Simulation summary

[r²SCAN+rVV10] monolayer GeSe on ZrN(100): unrelaxed work of separation = 1.16 J/m², spacing = 3.02 Å, work function of the contact = 2.20 eV, change of vacuum level on adding the sheet = 1.47 eV
[r²SCAN+rVV10 with HSE06 band edges] cubic KTaO3(110)/cubic ZnSe(110) heterojunction: valence offset (film less substrate) = -3.36 eV, conduction offset (film less substrate) = -2.28 eV
[r²SCAN+rVV10] hexagonal Ti2AlC(0001) on top of hexagonal AlN(11-20), coincidence cell 3: shortest distance across = 2.16 Å, interface dipole = 1.40 eV
[r²SCAN+rVV10 with HSE06 band edges] TiAl(101)/polar orthorhombic hafnia-type HfO2(210) interface: electron barrier = 1.81 eV
[HSE06 with spin–orbit coupling] In0.125Ga0.875As0.25Sb0.75/In0.25Al0.75As0.1875Sb0.8125 on a (001) InAs substrate: electron barrier from the first layer into the second = 0.753 eV, hole barrier from the first layer into the second = 0.283 eV, theoretical first layer's gap = 0.344 eV, theoretical second layer's gap = 1.38 eV
[r²SCAN+rVV10 with HSE06 band edges] cubic CsF(100)/kesterite Cu2ZnGeTe4(001) heterojunction: valence offset (film less substrate) = -4.04 eV, conduction offset (film less substrate) = 2.92 eV
[r²SCAN+rVV10] P4/nmm CaHCl(001) on Pm-3m SrTiO3(100): work of separation = 0.630 J/m², shortest distance across = 2.66 Å, interface dipole = -0.713 eV
[r²SCAN+rVV10 with HSE06 band edges] Fm-3m TiN(100) on Fm-3m SnF3(100) (remark: this method failed a lab check: a barrier's change between two metals on one substrate): electron barrier = 1.73 eV, hole barrier = 2.24 eV
[r²SCAN+rVV10] rhombohedral Sb(01-15) on top of cubic BaZrO3(100): shortest distance across = 2.05 Å, interface dipole = 1.64 eV
[DFT-r2SCAN] amorphous SiO2/HfO2 with an oxide layer of 50% Al and 50% Yb (remark: a learned potential made the glass): threshold shift = -0.186 V, added thickness = 2.17 Å, energy per cation from its crystalline oxide = 0.233 eV
[DFT-r2SCAN] scandium thallium oxide Sc6Tl2O (space group Fm-3m): net moment = 0.4 μB per atom
[r²SCAN+rVV10] Ta6CN2 (space group P-31c): density = 15.58 g/cm³, energy above competing phases = -8 meV/atom, cohesive energy = 8.45 eV/atom, states at Fermi level = 0.28 per eV per atom
[r²SCAN+rVV10 with HSE06 band edges] vertical TiNBr/InSe heterostructure of monolayers: electron barrier from the lower sheet into the upper = -1.26 eV
[r²SCAN+rVV10 with HSE06 band edges] cubic ZnS(110)/cubic PbTe(110) heterojunction: valence offset (film less substrate) = -1.13 eV, conduction offset (film less substrate) = 1.89 eV
[DFT-r2SCAN] MgTa4N3 (space group P-3): energy of formation = -1.0 eV per atom
[r²SCAN+rVV10] delafossite PtCoO2(0001) on top of cubic SrTe(100) (remark: this method failed a lab check: work of separation): work of separation = 2.32 J/m²
[r²SCAN+rVV10 with HSE06 band edges] orthorhombic Bi2SiO5(100)/hexagonal GaN(11-20) heterojunction: valence offset (film less substrate) = -0.831 eV, conduction offset (film less substrate) = -0.293 eV
[r²SCAN+rVV10 with HSE06 band edges] tetragonal WSi2(110)/zinc-blende AlSb(111)B stack, coincidence cell 3 (remark: this method failed a lab check: a barrier's change between two metals on one substrate): electron barrier = 0.696 eV, hole barrier = 0.858 eV
[r²SCAN+rVV10 with HSE06 band edges] Au(111)–ML phosphorene interface (remark: this method failed a lab check: a barrier's change between two contacts, against spectra): electron barrier = 0.592 eV, hole barrier = 0.926 eV
[r²SCAN+rVV10] hexagonal TaS2(0001) on top of L10 MnPt(001): work of separation = 2.39 J/m², shortest distance across = 2.31 Å, contact potential = 1.64 eV
[r²SCAN+rVV10] P63/mmc Ti(0001) on Fm-3m Li3Sb(111) (remark: this method failed a lab check: work of separation): work of separation = 1.34 J/m²
[r²SCAN+rVV10] palmierite-type Sr3V2O8(0001) on top of InSe(0001) (P6_3/mmc): work of separation = 0.275 J/m², shortest distance across = 3.21 Å, interface dipole = -0.358 eV
[r²SCAN+rVV10] Cmce CoGe2(111) on Fm-3m Na2Se(111): shortest distance across = 2.54 Å, interface dipole = 1.92 eV
[r²SCAN+rVV10 with HSE06 band edges] hexagonal WS2(0001)/hexagonal MoS2(0001) heterojunction: valence offset (film less substrate) = 0.230 eV, conduction offset (film less substrate) = 0.288 eV